First-principles data

Crystal, Space group, Case, Functional, Remark, Result
c-Si, -, "antimony–carbon complex (Sb_Si–C_Si), charge 0, spin 1/2, about C3v symmetry, nucleus: Si with 3 Si at 2.34 Å and 1 Sb at 2.57 Å, 4.32 Å from the atom with the most spin, mean of 3 alike", r2SCAN on HSE06 geometries, the isotropic part lacks core polarization, isotropic ²⁹Si hyperfine coupling a -11.0 MHz; axial ²⁹Si hyperfine coupling b (A∥ = a + 2b) -3.85 MHz
"loss of one H atom from adsorbed CH2C(C)CH2O to the Ru(10-15) surface, leaving CH2C(C)CHO* and H*", -, -, r2SCAN+rVV10//rev-vdW-DF2, not checked against measurements, reaction energy (each species adsorbed separately) -0.38 eV
MoH2(EtCp) adsorbed on Mo(110), -, -, RPBE//rev-vdW-DF2, the same calculation in rev-vdW-DF2 missed its lab check, "formation energy (against Mo(s), CH4(g) and H2(g)) 6.37 eV"
"Cu2O(100) surface bearing 5.6 bridging OH groups per nm², representing the native oxide of copper", -, "reaction Ru(tmm)(CO)3 → Ru(tmm)(CO)2* + CO (Ru(tmm)(CO)3 = tricarbonyl(trimethylenemethane)ruthenium) at a full inhibitor layer of acetic acid (bound by AcOH + OH* → C2H3O2* + H2O; 5.6 per nm²), less one molecule per cell,, 1.43 nm² supercell", r2SCAN+rVV10, not checked against measurements, "transition-state energy (relative to the separated reactants) 1.48 eV; activation barrier (from the adsorbed state) 2.18 eV; shift of the transition-state energy by the inhibitor (inhibited less uninhibited surface, each at its best site) 1.01 eV; reaction energy (from the separated reactants to the adsorbed products) 1.07 eV; reaction energy (from the separated reactants to the separated products) 1.27 eV"
Rh, Fm-3m, "freestanding 3.08 nm (111) film, 14 ML thick", r2SCAN meta-GGA, "not checked against measurements; magnetic here, unlike the bulk, perhaps spuriously", excess energy over the bulk crystal (0 K) 0.124 eV/atom; excess energy per nominal surface area (0 K) 2.22 J/m²
zinc-blende AlAs, F-43m, "Na on Al's site, in the growth that favours it most, with chemical potentials relative to the elements of -0.92 eV for Na and -1.14 eV for Al", r2SCAN with HSE06 band edges, not checked against measurements, formation energy with Fermi level at valence band top (charge +1) 2.72 eV; formation energy with Fermi level at valence band top (charge -2) 4.55 eV
bare w-ZnO(10-10), -, "C atom (in C2H6N; bonded to 3 H and N; C-N 1.42 Å) of the adsorbed product of the step Hf(NMe2)4 → Hf(NMe2)3* + NMe2*, adsorbed at a surface density of 0.75 × 10¹⁴ per cm²", r2SCAN ΔSCF on r2SCAN+rVV10 geometries, "its lab check passed, but had no case like this; the product may have lower forms", "core-level C 1s binding energy (from the vacuum level of the adsorbate-free surface, calibrated to one measured line) 290.33 eV"
reduced-density amorphous InGaZnO4 (ρ = 5.24 g cm⁻³), -, "O atom (bonded to 2 In and 1 Ga; 3.25 Å from the defect) at an O vacancy holding two H (charge 0; as two H on metals; the missing O was bonded to 2 Ga and 1 Zn; nearest metals Zn at 1.7 Å, Ga at 2.0 Å, Ga at 2.7 Å, Zn at 2.8 Å and Zn at 3.5 Å)", r2SCAN meta-GGA, such values missed their lab check; a learned potential made the glass; includes a lasting rearrangement of the glass, quadrupole coupling C_Q of ¹⁷O 4.63 MHz; field-gradient asymmetry η 0.41
"NH2/NH-terminated amorphous Si3N4 (4.3 NH2/nm², 4.3 NH/nm²)", -, "MoCl5 adsorbed on a full inhibitor layer of hexafluoroacetylacetone (enol) (bound by Hhfac + NH2* → C5HO2F6* + NH3; 1.7 per nm²), 1.16 nm² supercell, gas pressure 10 Pa", transition-state theory on optB88-vdW//r2SCAN+rVV10, not checked against measurements; one patch of a glass that a learned potential made; the slab has a lower form; with estimated vibrations, "log10 of the equilibrium fractional coverage by the intact molecule, ignoring reactions (400 °C) -7.6"
TiCl4 on freestanding 1L-MoS2, -, 0.72 intact molecules per nm², RPBE-D3//r2SCAN+rVV10, not checked against measurements, adsorption energy (negative if bound) -0.48 eV
isolated neutral Se–Rb diatomic system, -, "lowest state found, E(AB) − E(A) − E(B)", scalar-relativistic CCSD(T), not checked against measurements, interaction energy (2.4 Å apart) -1.184 eV
gaseous In(SiCl3)Cl2, -, -, PBE0-D3(BJ), -, In-Si distance (centre to ligand) 2.562 Å; In-Cl distance (centre to ligand) 2.316 Å; intrinsic atomic orbital charge on the central In 0.75 e; Bader charge on the central In 1.24 e
hydrolytic cleavage of the Si-Si bond of Si(OH)3-SiH3 in liquid water (cluster model for Si), -, "microsolvated by 4 additional waters, in pure water, associative channel, not the lowest located", ωB97M-V/C-PCM//B3LYP-D4, this method missed its lab check, Gibbs energy barrier at 25 °C (largest rise from the reactants or any minimum reached first) 101.6 kJ/mol
the gas-phase dissociative ionization e⁻ + Se(CF3)Cl → SeCl + CF3⁺ + 2 e⁻, -, -, ωB97M-V//ωB97X-D3(BJ), not checked against measurements, thermochemical threshold energy at 0 K 11.45 eV
TiCl adsorbed on N/Ti-terminated TiN(100), -, -, rev-vdW-DF2, this method missed its lab check, "formation energy (against Ti(s), HCl(g) and H2(g)) -0.59 eV"
non-crystalline SiCN hydrogenated to 39 at.% H (cell formula Si36N22C28H54), -, "reaction Si-H + HF → Si-F + H2 of one molecule with one Si-H bond, scissile bond 1.49 Å, one site picked for a low-lying TS, Si reaction center bound to 1 H, 2 N and 1 C, departing H bound to 1 Si", PBE0-D3(BJ) on r2SCAN+rVV10 geometries, the glass is a bond-switching model, "theoretical gap of the cell at Γ (before the molecule comes) 5.49 eV; theoretical gap of the cell at Γ (with the molecule beside it, before it reacts) 5.58 eV; theoretical gap of the cell at Γ (in the product) 5.59 eV"
the aqueous half-reaction [Fe(C6H5N3)(H2O)5]³⁺ + e⁻ ⇌ [Fe(C6H5N3)(H2O)5]²⁺, -, "ligand, in any protonation state: benzotriazole", PBE0-D3(BJ)/SMD//B3LYP-D4 with 12 explicit outer waters, the method's mean absolute error on like measurements is 0.19 V, standard reduction potential vs SHE 0.95 V
Ni3Sn-type MoRh3, -, -, r2SCAN meta-GGA, not checked against measurements, ballistic conductance per area (across the (0001) plane) 0.859 ×10¹⁵ S/m²; ballistic conductance per area (across the (10-10) plane) 0.751 ×10¹⁵ S/m²; ballistic conductance per area (across the (11-20) plane) 0.756 ×10¹⁵ S/m²; ballistic conductance per area (across the (10-11) plane) 0.883 ×10¹⁵ S/m²; ballistic conductance per area (mean over all planes) 0.835 ×10¹⁵ S/m²
Al3Sc, Pm-3m, "freestanding 1.89 nm (111) film, d = 8 ML, current parallel to [1-21], T = 300 K", PBEsol on rescaled r2SCAN geometries, not checked against measurements, ballistic conductance per width 9.01 G₀/nm; ballistic conductance per cross-sectional area 0.371 ×10¹⁵ S/m²; ratio to the bulk's ballistic conductance per area 0.655; ratio to the bulk's conductivity (at the same constant relaxation time) 0.361
rutile TiO2 with 4 Si for Ti in 8 formula units, -, "one quasi-random cell, stress-free, space group Cm, the ideal rutile cell's axes a ≤ b, single domain at 0 K and fixed strain", GGA-PBEsol, "the same calculation in r2SCAN+rVV10 missed its lab check; the cell is polar, so this may be a frozen ferroelectric's response; undoped rutile TiO2 comes out much too soft", mean static permittivity 35.2; static permittivity along a 36.4; static permittivity along b 36.4; static permittivity along c 32.6
SiH3N(CH3)2_ads → SiH2N(CH3)2_ads + H_ads on silicon-terminated Mo5Si3(110), -, -, harmonic transition-state theory on optB88-vdW//rev-vdW-DF2, the same calculation in rev-vdW-DF2 missed its lab check on barriers; no saddle was found on the path, "log10 of the forward rate constant in s⁻¹ (200 °C) 13.0; log10 of the forward rate constant in s⁻¹ (300 °C) 13.1; log10 of the forward rate constant in s⁻¹ (400 °C) 13.1; log10 of the backward rate constant in s⁻¹ (300 °C, per site at unit coverages) 6.8; log10 of the reaction probability per collision from the gas (300 °C) 0.0"
isolated GaN(11-20) slab of 10 cation planes built from the P6_3mc wurtzite phase, -, 1 NH3 adsorbed on each surface per 29 Å² cell, r2SCAN+rVV10, not checked against measurements, surface stress along the cell's 5.19 Å edge (positive if tensile) -0.46 N/m; surface stress perpendicular to the cell's 5.19 Å edge (positive if tensile) -0.68 N/m; magnitude of the shear surface stress along the cell's 5.19 Å edge 0.00 N/m
Nb at the coincidence-site interface formed by Mo(110) and 3C-SiC(111) with Si termination, -, "substituting for Mo 1.0 Å from the interface plane, one solute atom per 0.84 nm², matched at 6:5 surface cells, rotated by 19.5°, SiC strained by 2.3% and 0.2%", r2SCAN meta-GGA, "not checked against measurements; an idealized interface, with no sites tried inside the SiC", segregation energy from a substitutional site in bulk Mo (negative if bound) -0.24 eV
amorphous In-Ga oxide (In:Ga = 2:1), -, "O atom (bonded to 2 In and 1 Ga; to 3 In and 1 Ga without the defect; 3.20 Å from the defect) at an O vacancy (charge +2; the missing O was bonded to 3 In and 1 Ga; nearest metals Ga at 2.1 Å, In at 2.4 Å, In at 2.6 Å, Ga at 3.2 Å and In at 3.3 Å)", r2SCAN meta-GGA, such values missed their lab check; a learned potential made the glass, quadrupole coupling C_Q of ¹⁷O 5.51 MHz; field-gradient asymmetry η 0.48
amorphous Al2O3 film on amorphous InGaZn4O7, -, In atom (bonded to 6 O at 2.11 to 2.28 Å; 3.4 Å into the amorphous InGaZn4O7 from the interface) in a stack, HSE06 ΔSCF, atoms' shifts narrowly missed their lab check; one small model of the interface, core-level In 3d binding-energy shift (relative to the mean line inside the amorphous InGaZn4O7) -0.74 eV
additional H atom in a-Ni50Zr50, -, "in one cell, at the highest saddle of the easiest endless path, with nearby atoms Ni 1.65, Zr 2.06, Zr 2.08, Zr 2.14 Å away, without zero-point energy", PBEsol on rescaled r2SCAN geometries, "the same calculation in r2SCAN missed its lab check on diffusion barriers; the glass itself settled at a site, which makes this unsure; for H in metallic glasses such barriers are mostly above the measured ones; a learned potential made the glass", activation energy of diffusion 0.63 eV
"Ce-doped monoclinic (P21/c) ZrO2 with 12.5% of the cation sites substituted, the dopants filling adjacent cation planes in turn, normal to the polar phase's c axis", -, "variable-cell relaxation to zero stress, Zr28Ce4O64 supercell", DFT-LDA, -, mean static permittivity (at fixed strain) 21.1; lowest principal static permittivity (at fixed strain) 17.7; middle principal static permittivity (at fixed strain) 21.9; highest principal static permittivity (at fixed strain) 23.8
"amorphous silicon nitride with excess silicon and 13 at.% incorporated H (SiN:H, simulated as Si52N56H16)", -, "reaction Si-Si + H2O → Si-OH + H-Si of one molecule with one Si-Si bond, avg. over 3 typical bond sites", r2SCAN on r2SCAN+rVV10 geometries, "barely checked against measurements; the glass is a bond-switching model; probably about 0.2 eV too low, to judge by coupled cluster on molecules; many such bonds gave no path; at some sites the attacked bond doesn't fully break", transition-state energy (relative to the free gas and the empty glass) 1.81 eV; activation barrier (from the molecule's lowest state beside the bond) 1.54 eV
amorphous In-Ga-Zn-O (In:Ga:Zn = 1:3:6), -, "O atom (bonded to 2 Ga and 1 Zn; 3.80 Å from the defect) at an O vacancy (charge +2; the missing O was bonded to 1 In, 1 Ga and 1 Zn; nearest metals Ga at 2.3 Å, Zn at 2.4 Å, In at 2.5 Å, Ga at 2.7 Å and Zn at 3.2 Å)", HSE06 on r2SCAN geometries, such values missed their lab check; a learned potential made the glass, quadrupole coupling C_Q of ¹⁷O 6.32 MHz
TiO2 (anatase), -, "epitaxial (001) film with 50% of the strain needed to match CaRuO3, I41/amd symmetry", DFT-LDA, not checked against measurements, strain energy relative to the stress-free cell 1.0 meV per formula unit; mean in-plane stress (positive if tensile) 1.2 GPa; imposed biaxial strain (positive if tensile) 0.40 %
lanthanum- and vanadium-doped TiO2 anatase (1 La and 1 V in place of titanium in 8 formula units), -, "most stable of the configurations tested, unstressed, monoclinic Cm", r2SCAN+rVV10, not checked against measurements, mean bond length of Ti 1.933 Å; effective coordination number of Ti 5.6; mean bond length of La 2.362 Å; effective coordination number of La 5.8; mean bond length of V 1.776 Å; effective coordination number of V 4.5
reaction CrOF⁺(g) → CrO(g) + F⁺(g), -, -, ωB97M-V//ωB97X-D3(BJ), not checked against measurements, dissociation energy at 0 K 13.63 eV